{"compound": "Sr2CaI6", "system": "Se substituting for I (next to 2 Ca and 1 Sr) in a sheet, 1 in 18", "method": "HSEsol", "calculated widest gap near the Fermi level [eV]": 2.784, "calculated gap between filled and empty levels [eV]": 1.968, "net spin moment of the cell [μB]": 1, "largest spin moment on one atom [μB]": 0.614}
{"compound": "MgCd2Zn5O8", "space_group": "Pm", "system": "neutral O interstitial, 32-atom cell", "method": "DFT-HSE06", "calculated widest gap near the Fermi level [eV]": 2.042, "calculated gap between filled and empty levels [eV]": 2.042}
{"compound": "Ge2SnF8", "system": "neutral Sn antisite on the Ge site (Sn_{Ge}) in a sheet, 33-atom simulation cell", "method": "DFT-HSE06", "calculated widest gap near the Fermi level [eV]": 4.931, "calculated gap between filled and empty levels [eV]": 4.931}
{"compound": "KTaO3", "space_group": "Pm-3m", "method": "vdW-DF3-opt2", "calculated widest gap near the Fermi level [eV]": 2.143, "calculated gap between filled and empty levels [eV]": 2.143, "observed": "band gap 3.4 eV"}
{"compound": "LiNbO3-type MgTiO3", "space_group": "R3c", "system": "Ba substituting for Ti, 1 in 14", "method": "optB88-vdW", "calculated widest gap near the Fermi level [eV]": 2.771, "calculated gap between filled and empty levels [eV]": 0.287, "observed": "undoped MgTiO3 (R-3): band gap 3.7 eV (298 K)"}
{"compound": "CaZnO2", "space_group": "Pnma", "system": "neutral O vacancy (V_{O}) (6-fold site), 32-atom simulation cell", "method": "DD-RSH-CAM", "calculated widest gap near the Fermi level [eV]": 3.467, "calculated gap between filled and empty levels [eV]": 3.467}
{"compound": "NaNbS6", "space_group": "Cc", "system": "neutral Na vacancy (V_{Na}), 32-atom simulation cell", "method": "DFT-HSE06", "calculated widest gap near the Fermi level [eV]": 1.550, "calculated gap between filled and empty levels [eV]": 0.920, "net spin moment of the cell [μB]": 1, "largest spin moment on one atom [μB]": 0.173}
{"compound": "VMoF6", "space_group": "R-3", "system": "neutral vanadium vacancy (Vac_{V}), 32-atom simulation cell", "method": "PBEsol+U", "remark": "doubtful", "calculated widest gap near the Fermi level [eV]": 0.305}